Compound, System, Theory, Remark, Result
"hydroxylated α-cristobalite SiO2(101) (single silanols, 4.9 OH/nm²)", "reaction Mg-O-H* + ZnEt2 → Mg-O-ZnEt* + C2H6 (next cycle's ligand exchange; following O-H* + MgCp2 → O-Mg(C5H5)* + CpH and then O-Mg(C5H5)* + H2O → O-Mg(OH)* + CpH; the grafted Mg is bonded to two O and one OH of the surface), 1.63 nm² cell", transition-state theory on r2SCAN+rVV10, this method missed its lab check on barriers; other bonds change too; the starting surface has a lower form, "log10 of the rate constant of crossing the barrier in s⁻¹ (from the adsorbed state, 100 °C) 11.1; log10 of the rate constant of crossing the barrier in s⁻¹ (from the adsorbed state, 200 °C) 11.4; log10 of the rate constant of crossing the barrier in s⁻¹ (from the adsorbed state, 300 °C) 11.6; log10 of the rate constant of crossing the barrier in s⁻¹ (from the adsorbed state, 400 °C) 11.8"
"Ge(100)-(2×1) bearing one H and one SH per dimer, with the SH groups lined up along one side of the row", "etch step (*Ge)2(*GeH)Ge(SH) + H2O(g) + H2O(g) → (*Ge)2(*GeH)Ge(OH) + H2O(g) + H2S(g) (H2O replacing SH, with a second H2O as the proton's relay), at a site where one Ge atom starts bonded to S at 2.26, Ge at 2.45, Ge at 2.46, Ge at 2.50 Å, 1.28 nm² cell", transition-state theory on r2SCAN+rVV10, this method missed its lab check on barriers; the products lie above the transition state, "log10 of the rate constant of crossing the barrier in s⁻¹ (from the adsorbed state, 25 °C) -8.3; log10 of the rate constant of crossing the barrier in s⁻¹ (from the adsorbed state, 250 °C) 0.1; log10 of the rate constant of crossing the barrier in s⁻¹ (from the adsorbed state, 600 °C) 4.6"
otherwise clean Si0.5Ge0.5(001)-(2×1) strained to the Si lattice constant (−2.0%), "reaction SnH2* → SnH* + H* (decomposition of an adsorbed fragment; the group's H moves to a surface Ge atom that is bonded to its site) bridging neighbouring atoms of two dimers in one row (Si and Si), 2.36 nm² cell", transition-state theory on rev-vdW-DF2//r2SCAN+rVV10, "r2SCAN+rVV10 missed its lab check on barriers; a state with two lone dangling bonds may have a lower, spin-polarized form; one random arrangement of the alloy", log10 of the rate constant of crossing the barrier in s⁻¹ (400 °C) 9.1; log10 of the rate constant of crossing the barrier in s⁻¹ (600 °C) 10.0; log10 of the rate constant of crossing the barrier in s⁻¹ (800 °C) 10.5; log10 of the rate constant of crossing the barrier in s⁻¹ (1000 °C) 10.8
"a-Si3N4 (NH2 areal density = 4.3 nm⁻², NH areal density = 4.3 nm⁻²)", "etch step (*N)2SiF2 + HF(g) + H2O(g) → (*N)SiF3 + *NH + H2O(g) (HF breaking the Si-N back bond, with H2O as the proton's relay; once the site has reacted with 1 HF), at the Si that starts bonded to F at 1.59, F at 1.61, N at 1.73 and N at 1.75 Å, whose 1.73 Å bond breaks, 1.16 nm² cell", transition-state theory on HSE06-D3(BJ)//r2SCAN+rVV10, "r2SCAN+rVV10 missed its lab check on barriers; a proton is already shared or passed in the adsorbed state; its edge-sharing tetrahedra may be unusually reactive; one patch of a glass that a learned potential made; one site of one small amorphous model; the surface is metastable, as it has a lower form", "log10 of the rate constant of crossing the barrier in s⁻¹ (from the adsorbed state, 25 °C) -14.8; log10 of the rate constant of crossing the barrier in s⁻¹ (from the adsorbed state, 250 °C) -3.4; log10 of the rate constant of crossing the barrier in s⁻¹ (from the adsorbed state, 600 °C) 2.7"
otherwise H-terminated InN(0001), "reaction AlCH3(g) + NH2* → NH(AlH(CH3))* (insertion in a surface bond) at a surface In atom, H on three top atoms in four, a neighbouring In bears H, 1.30 nm² cell", transition-state theory on RPBE//r2SCAN+rVV10, not checked against measurements; its electronic state is in doubt; the path was followed in a higher electronic state; the surface has already gained unpaired spins; the surface rearranged as it relaxed, "log10 of the rate constant of crossing the barrier in s⁻¹ (from the adsorbed state, 400 °C) 4.1; log10 of the rate constant of crossing the barrier in s⁻¹ (from the adsorbed state, 550 °C) 5.8; log10 of the rate constant of crossing the barrier in s⁻¹ (from the adsorbed state, 700 °C) 7.0"
hydroxylated α-Al2O3(0001) surface bearing 15.3 bridging OH per nm², "reaction O-H* + (O)2Si(OEt)2* → (O)3Si(OEt)* + EtOH (later ligand exchange; following O-H* + Si(OEt)4 → O-Si(OEt)3* + EtOH and then O-H* + O-Si(OEt)3* → (O)2Si(OEt)2* + EtOH; the grafted Si is bonded to two O of the surface), 1.37 nm² cell", transition-state theory on rev-vdW-DF2//r2SCAN+rVV10, r2SCAN+rVV10 missed its lab check on barriers, log10 of the rate constant of crossing the barrier in s⁻¹ (100 °C) -0.5; log10 of the rate constant of crossing the barrier in s⁻¹ (200 °C) 2.4; log10 of the rate constant of crossing the barrier in s⁻¹ (300 °C) 4.3; log10 of the rate constant of crossing the barrier in s⁻¹ (400 °C) 5.6
fluorinated (-111) facet of m-HfO2 carrying 18.3 F per square nanometre, "ligand transfer F* + TiCl4 → Cl* + TiFCl3, which hands Cl to a top Hf atom (originally bonded to 5 F and 3 O; already with 2 Cl in place of as many F; already 2.8 Å from its original site), 1.31 nm² cell", transition-state theory on r2SCAN+rVV10, "this method missed its lab check on barriers; a higher saddle may lie on the way; a ligand has nearly transferred in the adsorbed state; a lower path may exist; the barrier may be largely the molecule's release from another site; the starting surface has a lower form; the surface is metastable, as it has a lower form", "log10 of the rate constant of crossing the barrier in s⁻¹ (from the adsorbed state, 150 °C) -6.1; log10 of the rate constant of crossing the barrier in s⁻¹ (from the adsorbed state, 250 °C) -2.6; log10 of the rate constant of crossing the barrier in s⁻¹ (from the adsorbed state, 350 °C) -0.2"
uncovered Al(111) surface, "reaction Br* + H* → HBr (ligand's removal by adsorbed hydrogen; following HBr → Br* + H*), 1.10 nm² cell", transition-state theory on r2SCAN+rVV10, not checked against measurements; the products lie above the transition state, "log10 of the rate constant of crossing the barrier in s⁻¹ (from the start of the path, 100 °C) -1.1; log10 of the rate constant of crossing the barrier in s⁻¹ (from the start of the path, 200 °C) 2.0; log10 of the rate constant of crossing the barrier in s⁻¹ (from the start of the path, 300 °C) 4.0; log10 of the rate constant of crossing the barrier in s⁻¹ (from the start of the path, 400 °C) 5.5"
otherwise H-covered diamond(111), "reaction B(CH3)3(g) → B(CH3)2* + CH3* (dissociative adsorption) at two neighbouring top atoms (bare C and bare C), 0.88 nm² cell", transition-state theory on r2SCAN+rVV10, this method missed its lab check on barriers; a spin crossing wasn't calculated, "log10 of the rate constant of crossing the barrier in s⁻¹ (from the adsorbed state, 700 °C) 11.3; log10 of the rate constant of crossing the barrier in s⁻¹ (from the adsorbed state, 900 °C) 11.7"
H-terminated Si(110) except at the reaction site, "reaction Cl* + H* → HCl(g) (recombinative desorption) at two top atoms that face each other across a trough (Si-Cl and Si-H), 1.25 nm² cell", transition-state theory on RPBE//r2SCAN+rVV10, r2SCAN+rVV10 missed its lab check on barriers, log10 of the rate constant of crossing the barrier in s⁻¹ (400 °C) -5.6; log10 of the rate constant of crossing the barrier in s⁻¹ (600 °C) -1.1; log10 of the rate constant of crossing the barrier in s⁻¹ (800 °C) 1.8; log10 of the rate constant of crossing the barrier in s⁻¹ (1000 °C) 3.7
otherwise unpassivated InAs(110) surface, "reaction Ga(C2H5)2* → GaC2H5* + H* + C2H4(g) (β-hydride elimination; the group's β H atom goes to a surface In atom that is bonded to its site) at two bonded surface atoms (In-H and As-Ga(C2H5)2), 1.57 nm² cell", transition-state theory on RPBE//r2SCAN+rVV10, not checked against measurements, log10 of the rate constant of crossing the barrier in s⁻¹ (400 °C) 1.3; log10 of the rate constant of crossing the barrier in s⁻¹ (550 °C) 3.4; log10 of the rate constant of crossing the barrier in s⁻¹ (700 °C) 4.8
clean AlSb(110), "reaction PH2C(CH3)3(g) → PHC(CH3)3* + H* (dissociative adsorption; PHC(CH3)3 goes to the Al atom and H to the Sb atom) at two bonded surface atoms (bare Al and bare Sb), 1.61 nm² cell", transition-state theory on HSE06-D3(BJ)//r2SCAN+rVV10, r2SCAN+rVV10 missed its lab check on barriers, "log10 of the rate constant of crossing the barrier in s⁻¹ (from the adsorbed state, 400 °C) 1.6; log10 of the rate constant of crossing the barrier in s⁻¹ (from the adsorbed state, 550 °C) 3.7; log10 of the rate constant of crossing the barrier in s⁻¹ (from the adsorbed state, 700 °C) 5.2"
clean GaAs (111)B substrate with the (2×2) surface structure, "reaction AsH2C(CH3)3(g) → AsHC(CH3)3* + H* (dissociative adsorption) at two atoms of one trimer (bare As and bare As), 1.66 nm² cell", transition-state theory on HSE06-D3(BJ)//r2SCAN+rVV10, r2SCAN+rVV10 missed its lab check on barriers, "log10 of the rate constant of crossing the barrier in s⁻¹ (from the adsorbed state, 400 °C) -1.6; log10 of the rate constant of crossing the barrier in s⁻¹ (from the adsorbed state, 550 °C) 0.9; log10 of the rate constant of crossing the barrier in s⁻¹ (from the adsorbed state, 700 °C) 2.7"
"AlN(10-10), with one NH2 on each top Al and one H on each top N", "etch step *Al + *NH2 + HCl(g) + H2O(g) → *Al-Cl + H2O(g) + NH3(g) (HCl turning NH2 into NH3, with H2O as the proton's relay), 0.93 nm² cell", transition-state theory on r2SCAN+rVV10, not checked against measurements; a higher saddle may lie on the way; the products lie above the transition state; the saddle covers only a later part of the step, "log10 of the rate constant of crossing the barrier in s⁻¹ (from the start of the path, 25 °C) -9.8; log10 of the rate constant of crossing the barrier in s⁻¹ (from the start of the path, 250 °C) 0.0; log10 of the rate constant of crossing the barrier in s⁻¹ (from the start of the path, 600 °C) 5.3"